## wurtzite CdS (P63mc), Ag on Cd's site
HSE06 hybrid DFT results
remark: a lower state may be missing
PL FWHM (300 K, electron capture, initial charge 0): 0.29 eV

## a-InGaZnO₄ (cooling rate 270 K/ps), O atom (bonded to 2 In and 2 Zn; 3.83 Å from the defect) at an O vacancy (charge 0; the missing O was bonded to 1 In, 1 Ga and 1 Zn; nearest metals Ga at 1.6 Å, In at 2.4 Å, Zn at 2.5 Å, Zn at 2.8 Å and In at 3.0 Å)
r2SCAN meta-GGA results
remark: such values missed their lab check; a learned potential made the glass; it may ionize in a larger cell
¹⁷O quadrupole coupling C_Q (eQV_zz/h): 2.47 MHz
quadrupolar asymmetry: 0.87

## carbon (Fd3̄m), substitutional barium, neutral, 1e20 defects/cm³
r²SCAN + T-matrix and Boltzmann transport results
remark: this method missed its lab check
average inverse relaxation time for phonon-defect scattering at 4 THz: 20 ns⁻¹
average inverse relaxation time for phonon-defect scattering at 6 THz: 480 ns⁻¹
average inverse relaxation time for phonon-defect scattering at 8 THz: 260 ns⁻¹
average inverse relaxation time for phonon-defect scattering at 12 THz: 74 ns⁻¹
average inverse relaxation time for phonon-defect scattering at 16 THz: 150 ns⁻¹
average inverse relaxation time for phonon-defect scattering at 24 THz: 200 ns⁻¹

## gas-phase reaction GaCl3(NMe3) → GaCl3 + NMe3
ωB97M-V//PBE0-D3(BJ) results
remark: this method missed its lab check
reaction enthalpy for bond cleavage at 298 K: 161.5 kJ/mol
Gibbs free energy of reaction at 298 K and 1 bar: 110 kJ/mol
Gibbs free energy of reaction at 500 K and 1 bar: 74 kJ/mol
Gibbs free energy of reaction at 700 K and 1 bar: 40 kJ/mol

## amorphous In-Ga-Zn oxide (In:Ga:Zn = 1:3:6), O atom (neighbours Zn at 1.90 Å (which has 4 O), Zn at 1.91 Å (4 O), In at 2.00 Å (4 O); 3.73 Å from the defect) at an O vacancy (charge +2; the missing O was bonded to 1 Ga and 2 Zn; nearest metals Ga at 1.8 Å, Zn at 2.6 Å, Zn at 3.0 Å, Zn at 3.3 Å and Zn at 3.5 Å)
r2SCAN meta-GGA results
remark: not checked against measurements; a learned potential made the glass; includes a lasting rearrangement of the glass; without the cell's charged background, about 0.2 eV higher per unit of positive charge; with the core hole its sign may differ
initial-state oxygen 1s core-electron binding energy minus its mean value in the film without defects: -0.53 eV
O 1s binding energy shift in the initial-state approximation, relative to the same atom without the defect: -1.24 eV

## interstitial N₂ in amorphous InGaZnO_x (In:Ga:Zn = 2:1:3), at a site beside a void where it rests at charge 0 as an N2 molecule, with N bonded to no metal, and N bonded to Zn at 2.48 Å, Fermi level at the conduction band minimum, against N2 gas
DD-PBE0 results
remark: a learned potential made the glass; not checked against measurements; without dispersion; one site in one model
formation energy of the defect in the 0 charge state: 2.17 eV

## unsupported 2-cation-layer ZrO₂ (110) slab cleaved from the tetragonal P42/nmc phase, indexed on a 3.6 × 3.6 × 5.2 Å cell, in-plane lattice relaxed, with areas as cut, bare, held to its symmetry
r²SCAN+rVV10 results
remark: not checked against measurements; the film left that phase as it relaxed, and what it became depends on the search
surface excess energy per unit area relative to the parent crystal, averaged over both sides: 2.383 J m⁻²
E − E(bulk monoclinic P21/c): 2028.4 meV per cation
vacuum-level difference ΔE_vac between the two sides (absolute value): 0.00 eV

## CH₂N* dissociation to CH₂* + N* at the (111) surface of molybdenum
RPBE//rev-vdW-DF2 results
barrier height from the adsorbed reactant to the transition state: 0.85 eV

## Ba3Al2Ge2 (Immm), r2SCAN structure, axes a < b < c
LAK + Boltzmann transport with a constant mean free path results
remark: not checked against measurements
orbital MR (B ⊥ I, Bλ = 100 T nm, three-axis average): 0.94 %
orbital MR (B ⊥ I, Bλ = 1000 T nm, three-axis average): 42 %
longitudinal orbital MR (three-axis average, field × mean free path = 100 T nm): 0.27 %
longitudinal orbital MR (three-axis average, field × mean free path = 1000 T nm): 4.9 %

## thermal ALD of TiSi2 on Si-terminated C49-TiSi2(021) (axes a < c < b) from TiCl4, then SiH4, then H2, doses: 10 Pa for 2 s then 100 Pa for 10 s then 100 Pa for 10 s, with 5 s purges
a mean-field microkinetic model on r²SCAN+rVV10//rev-vdW-DF2 (worse than guessing on published processes) results
remark: this model missed its lab check; some by-products' volatility is assumed; no growth of TiSi2; that may be false, as this functional puts deposition too far uphill
net Si deposition per ALD cycle at 100 °C: 0.00 atoms/nm²
net Ti deposition per ALD cycle at 100 °C: 0.00 atoms/nm²
net Si deposition per ALD cycle at 200 °C: 0.00 atoms/nm²
net Ti deposition per ALD cycle at 200 °C: 0.00 atoms/nm²
net Si deposition per ALD cycle at 300 °C: 0.037 atoms/nm²
net Ti deposition per ALD cycle at 300 °C: 0.019 atoms/nm²

## gaseous titanium tetrafluoride (TiF4), F atom (bonded to Ti; one of 4 alike), isolated molecule
HSE06 ΔSCF on r²SCAN+rVV10 geometries results
binding energy E_b of the fluorine 1s level with respect to the vacuum level on a scale anchored to one measured peak: 692.85 eV
ΔBE(F 1s) vs. F bonded to H in HF(g): -1.46 eV

## gas-phase reaction Mo(EtCp)2H2 + H2 → Mo(EtCp)H3 + EtCpH
ωB97M(2)//PBE0-D3(BJ) results
remark: not checked against measurements; far from the other functionals; a ground state's spin is unsure
ΔrH(298 K): 370.7 kJ/mol

## dimer-reconstructed Si(100)-(2×1) surface with each dimer atom capped by one H, etch step (*Si)2(*SiH)SiH + H2O(g) → (*Si)2SiH(OH) + *SiH2 (H2O breaking the Si-Si dimer bond), 1.18 nm² cell
r²SCAN+rVV10 results
remark: this method missed its lab check on barriers
E_a from the adsorbed state: 1.36 eV
apparent activation barrier relative to the separated reactants: 1.11 eV
energy barrier for the back reaction: 1.90 eV
highest overall barrier between any state and a later state on the energy profile: 1.36 eV

## amorphous Si₃N₄ film surface with NH₂ and NH site densities of 4.3 and 4.3 nm⁻², respectively, H2 adsorbed on a full inhibitor layer of CF3COOH (bound by CF3COOH + NH2* → C2O2F3* + NH3; 3.4 per nm²), 1.16 nm² cell, gas at 10 Pa
transition-state theory on HSE06-D3(BJ)//r²SCAN+rVV10 results
remark: r2SCAN+rVV10 missed its lab check on layers' densities and losses; one patch of a glass that a learned potential made; the slab has a lower form
log10(θ) at adsorption-desorption equilibrium for the intact molecule, 250 °C, reactions ignored: -7.1

## one added water molecule (whole or as two hydroxyls) in amorphous In-Ga oxide (In:Ga = 1:5), at a site beside a void where it rests at charge 0 as two hydroxyls, with O bonded to Ga at 1.85 Å, Ga at 2.17 Å, and O bonded to Ga at 1.87 Å, Ga at 1.94 Å, Fermi level at the conduction band minimum, against water vapour
HSE06 hybrid DFT results
remark: a learned potential made the glass; not checked against measurements, and a related check on crystals missed; without dispersion; one site in one model
formation energy of the defect in the 0 charge state: -0.38 eV

## quartz (silica) (P3₂21), hydrogen at an interstitial site complexed with a silicon monovacancy, charge -2, spin 1/2, about C1 symmetry, nucleus: Si with 4 O at 1.60 to 1.68 Å, 3.86 Å from the atom with the most spin
r²SCAN on HSE06 geometries results
spin-up minus spin-down electron count in the atom's Voronoi cell: 0.002 electrons